{"compound": "Br-substituted a-HfO2, 1.7 of the initial 6.7 OH per nm² exchanged for Br", "system": "1.20 nm² cell", "method": "rev-vdW-DF2//r2SCAN+rVV10", "remark": "a rebuilt layer, which a real surface needn't reach; one patch of a glass that a learned potential made", "shift of the vacuum level from the unmodified surface (against the potential deep in the slab) [eV]": 0.96}
{"compound": "amorphous In-Ga-Zn-O (In:Ga:Zn = 1:3:2)", "system": "Ga atom (bonded to 4 O; 3.94 Å from the defect) at an O vacancy holding one H (charge -1; as H on metal; the missing O was bonded to 1 In and 3 Ga; nearest metals Ga at 1.8 Å, Ga at 2.2 Å, In at 2.2 Å, Ga at 2.4 Å and Ga at 3.0 Å)", "method": "LAK on r2SCAN geometries", "remark": "such values missed their lab check; a learned potential made the glass; metals trap two of the electrons, and in HSE06 such forms are almost never as stable as charge +1; includes a lasting rearrangement of the glass", "quadrupole coupling C_Q of ⁷¹Ga [MHz]": -17.1}
{"compound": "CH3N(CH2)CCH2 adsorbed on Si-terminated NiSi2(111)", "method": "r2SCAN+rVV10//rev-vdW-DF2", "remark": "the same calculation in rev-vdW-DF2 missed its lab check", "formation energy (against CH4(g), NH3(g) and H2(g)) [eV]": 4.37}
{"compound": "MoSSe/MoSe2 van der Waals bilayer (AbA CbC, upper layer ordered S-Mo-Se from the interface)", "system": "sites lettered from the bottom, anions in capitals, strained to a common lattice", "method": "HSE06-D3(BJ) on r2SCAN+rVV10 geometries", "remark": "not checked against measurements", "electrostatic potential step (vacuum above minus below) [mV]": 700.1}
{"compound": "bare β-Si3N4(0001)", "system": "C atom (in C3H9Si; bonded to 3 H and Si; C-Si 1.86 Å) of the adsorbed product of the step SiMe3(NMe2) → SiMe3* + NMe2*, coverage 0.67 per nm²", "method": "r2SCAN ΔSCF on r2SCAN+rVV10 geometries", "remark": "not checked against measurements; the surface is metastable, as it has a lower form; the product may have lower forms", "core-level C 1s binding-energy shift (relative to C bonded to 3 H and Si in gaseous SiMe3(NMe2)) [eV]": -0.50, "initial-state part of the C 1s shift (relative to C bonded to 3 H and Si in gaseous SiMe3(NMe2)) [eV]": 0.81, "final-state (screening) part of the C 1s shift (relative to C bonded to 3 H and Si in gaseous SiMe3(NMe2)) [eV]": -1.31}
{"compound": "silicon-I", "system": "pair made of a Pd substitutional and the H interstitial (Pd_Si–H_i), charge -1, C1 but nearly Cs symmetry, atom: the defect's H, with 1 Pd as neighbours", "method": "DFT-r2SCAN", "remark": "the structure may be metastable in r2SCAN; the ground state's spin is unsure", "single-atom (Einstein) wavenumber (stiffest axis, with all other atoms held) [cm-1]": 1837, "single-atom (Einstein) wavenumber (middle axis, with all other atoms held) [cm-1]": 379, "single-atom (Einstein) wavenumber (softest axis, with all other atoms held) [cm-1]": 262}
{"compound": "SiMe3(NMe2) adsorbed on amorphous SiO2 with 4.1 OH per nm²", "system": "coverage 0.69 per nm², intact", "method": "RPA+rSE@PBEsol//r2SCAN+rVV10", "remark": "not checked against measurements; one small patch, and a learned potential made the glass; the surface is metastable, as it has a lower form", "adsorption energy (negative if bound) [eV]": -1.01}
{"compound": "amorphous In-Ga-Zn-O (In:Ga:Zn = 3:1:1)", "system": "O atom (bonded to 4 In; 2.96 Å from the defect) at an O vacancy holding two H (charge 0; as two H on metals; the missing O was bonded to 3 In; nearest metals In at 2.0 Å, In at 2.2 Å, In at 2.5 Å, Zn at 2.6 Å and In at 3.6 Å)", "method": "DFT-r2SCAN", "remark": "such values missed their lab check; a learned potential made the glass", "quadrupole coupling C_Q of ¹⁷O [MHz]": -2.17, "field-gradient asymmetry η": 0.53}
{"compound": "Al(N(CH3)2)Cl(ad) dissociation to Al(N(CH3)2)(ad) + Cl(ad) over RhAl(110) (Al/Rh termination)", "method": "r2SCAN+rVV10//rev-vdW-DF2", "remark": "the same calculation in rev-vdW-DF2 missed its lab check", "activation barrier from the adsorbed reactant [eV]": 0.64}
{"compound": "alpha-Al2O3", "space_group": "R-3c", "system": "Fe on Al's site, charge -2, spin 3/2, about C3 symmetry, nucleus: Al with 6 O at 1.80 to 2.09 Å, 2.76 Å from the atom with the most spin, mean of 3 alike", "method": "DFT-HSE06", "remark": "the isotropic part lacks core polarization", "principal ²⁷Al hyperfine value (smallest in size) [MHz]": 1.14, "principal ²⁷Al hyperfine value (middle in size) [MHz]": -1.50, "principal ²⁷Al hyperfine value (largest in size) [MHz]": -1.55}
{"compound": "gaseous methylamine (MeNH2)", "system": "C atom (bonded to 3 H and N), isolated molecule", "method": "PBEsol ΔSCF on r2SCAN+rVV10 geometries", "core-level C 1s binding energy (from the vacuum level, calibrated to one measured line) [eV]": 291.61, "core-level C 1s binding-energy shift (relative to C bonded to 4 H in gaseous CH4) [eV]": 0.77}
{"compound": "bare cobalt(0001)", "system": "reaction [C5H7O2]* + HfCl4 → Cl* + [C5H7O2]HfCl3* at a full inhibitor layer of acetylacetone (enol) (bound by Hacac → C5H7O2* + ½ H2; 2.7 per nm²), less one molecule per cell,, 1.47 nm² cell", "method": "r2SCAN+rVV10", "remark": "not checked against measurements; a higher saddle may lie on the way; from a constrained structure, not a true saddle", "transition-state energy (relative to the separated reactants) [eV]": -2.13, "activation barrier (from the adsorbed state) [eV]": 0.32}
{"compound": "InGaZnO4 quenched into the amorphous state at 270 K ps⁻¹", "system": "O atom (neighbours Zn at 1.93 Å (which has 4 O), Zn at 2.09 Å (4 O), In at 2.18 Å (4 O), In at 2.23 Å (6 O); 3.15 Å from the defect) at an O vacancy (charge 0; the missing O was bonded to 2 In and 1 Ga; nearest metals In at 1.7 Å, In at 1.8 Å, Ga at 2.4 Å, Ga at 3.5 Å and In at 3.7 Å)", "method": "LAK on r2SCAN geometries", "remark": "such values missed their lab check; a learned potential made the glass; includes a lasting rearrangement of the glass", "quadrupole coupling C_Q of ¹⁷O [MHz]": 2.21, "field-gradient asymmetry η": 0.50}
{"compound": "otherwise bare Si(001)-2×1 with one As atom in the nearest like top site that isn't bonded to the site", "system": "reaction H* + H* → H2(g) (recombinative desorption) at neighbouring atoms of two dimers in one row (Si-H and Si-H), 2.36 nm² cell", "method": "r2SCAN+rVV10", "remark": "not checked against measurements; a bare dimer is flat rather than buckled in some state; includes a rearrangement after desorption", "desorption energy of the gaseous product [eV]": -0.11}
{"compound": "Mo(110), with half a layer of O in threefold hollows (2×1)", "system": "surface Mo atom (bonded to 2 O and 10 Mo, and to F of the adsorbate; 1.1 Å below the adsorbate-free surface's top heavy atom) beside intact adsorbed HfF4, coverage 0.89 per nm²", "method": "RPBE ΔSCF on r2SCAN+rVV10 geometries", "remark": "its lab check passed, but had no case like this", "core-level Mo 3d5/2 binding energy (from the Fermi level, calibrated to one measured line) [eV]": 228.27, "core-level Mo 3d5/2 binding-energy shift (relative to the substrate's own line) [eV]": 0.37}
{"compound": "CH3NH* → CH3N* + H* on the Si-terminated tetragonal WSi2(112) surface", "method": "rev-vdW-DF2", "remark": "this method missed its lab check; the surface itself rearranges", "activation barrier from the adsorbed reactant [eV]": 1.60}
{"compound": "CH3CH2CH2CH3 adsorbed on Si-terminated C49-TiSi2(021) (axes a < c < b)", "method": "RPBE//rev-vdW-DF2", "remark": "the same calculation in rev-vdW-DF2 missed its lab check", "adsorption energy (negative if bound) [eV]": 0.18, "formation energy (against CH4(g) and H2(g)) [eV]": 2.56}
{"compound": "bare ruthenium(0001)", "system": "reaction Hf(NMe2)4 → Hf(NMe2)3* + NMe2* (Hf(NMe2)4 = tetrakis(dimethylamido)hafnium) at a full inhibitor layer of C6H6 (bound by C6H6 → C6H6*; 2.5 per nm²), 1.57 nm² cell", "method": "optB88-vdW//r2SCAN+rVV10", "remark": "not checked against measurements; from a constrained structure, not a true saddle; includes a rearrangement of the surface; the inhibitors move aside, over an unknown barrier", "transition-state energy (relative to the separated reactants) [eV]": 0.59, "activation barrier (from the adsorbed state) [eV]": 1.54, "shift of the transition-state energy by the inhibitor (inhibited less uninhibited surface, each at its best site) [eV]": 3.15}
{"compound": "YAl3N4", "space_group": "Cm", "system": "Ni interstitial (Ni_i), an ordered alloy", "method": "r2SCAN with HSE06 band edges", "remark": "a lower state may be missing; less sure for a partly filled d or f shell; an unsure finite-size correction; the carriers may be the host's own; a charge may not be stable; the host's gap may be too narrow", "transition level above valence band (+3/+2) [eV]": 0.32, "transition level below conduction band (+3/+2) [eV]": 3.39}
{"compound": "reaction 2 TiAl(s) + TiCl4(g) → TiAl2(s) + 2 TiCl2(s)", "method": "RPBE//rev-vdW-DF2", "remark": "this method missed its lab check, putting depositions too far uphill", "electronic reaction energy [eV]": 0.27, "reaction free energy with each gas at 1 bar (200 °C) [eV]": 1.49, "reaction free energy with each gas at 1 bar (300 °C) [eV]": 1.73, "reaction free energy with each gas at 1 bar (400 °C) [eV]": 1.96}
{"compound": "Br-adsorbed Pt(111) (θ = 11.2 Br/nm², initially adsorbate-free surface)", "system": "removal of one surface atom as PtBr2(g), 0.80 nm² cell", "method": "RPBE//r2SCAN+rVV10", "remark": "not checked against measurements; a rebuilt layer, which a real surface needn't reach; an upper bound; r2SCAN+rVV10's magnetism here may be an artefact", "removal energy (at the easiest site found, with any ligands taken from the surface) [eV]": 1.48}
{"compound": "oxygen interstitial (O_i) in a-In-Ga-Zn-O with In:Ga:Zn = 1:2:1", "system": "at a site where it rests at charge 0 as a peroxide ion, with O bonded to Ga at 1.91 Å, Ga at 2.11 Å, and O bonded to Ga at 1.95 Å, Zn at 2.03 Å", "method": "DFT-HSE06", "remark": "a learned potential made the glass; not checked against measurements, and a related check on crystals missed; a single hole may be bound too weakly; one site in one model; includes a lasting rearrangement of the glass", "effective correlation energy U [eV]": -1.10}
{"compound": "amorphous HfO2 sandwiched between TiN(001) electrodes with 5.2 additional O atoms/nm²", "system": "O vacancy (4.2 Å into the amorphous HfO2 from the electrode's outer plane; nearest its centre are O at 0.2 Å, Hf at 1.9 Å and Hf at 2.1 Å) in a stack", "method": "PBEsol on r2SCAN geometries", "remark": "atoms' shifts narrowly missed their lab check; one small model of the interface; the stack has a lower, rebuilt form; includes a wider rearrangement of the stack; atoms move off their sites; the defect has rebonded away from its first site", "initial-state O 1s binding-energy shift caused by the defect (one atom 3.3 Å from the defect's centre) [eV]": 0.09, "initial-state O 1s binding-energy shift caused by the defect (mean over 3 atoms 3.5 Å from the defect's centre) [eV]": 0.11, "initial-state O 1s binding-energy shift caused by the defect (one atom 3.6 Å from the defect's centre) [eV]": 0.13}
{"compound": "amorphous In-Ga-Zn oxide (In:Ga:Zn = 2:1:2)", "system": "In atom (neighbours O at 2.05, 2.13, 2.20 and 2.23 Å; nearest metal Zn at 2.82 Å; 2.13 Å from the defect) with the most spin in its sphere at an O vacancy holding one H (charge 0; as H on metal; the missing O was bonded to 2 In and 1 Zn; nearest metals Zn at 1.8 Å, In at 2.1 Å, In at 2.4 Å, Zn at 2.9 Å and Ga at 3.6 Å)", "method": "LAK on r2SCAN geometries", "remark": "not checked against measurements; a learned potential made the glass; the isotropic part lacks core polarization; this form is never the stable one in HSE06", "isotropic ¹¹⁵In hyperfine coupling [MHz]": 2978, "principal ¹¹⁵In hyperfine value (smallest in size) [MHz]": 2879, "principal ¹¹⁵In hyperfine value (middle in size) [MHz]": 2887, "principal ¹¹⁵In hyperfine value (largest in size) [MHz]": 3168}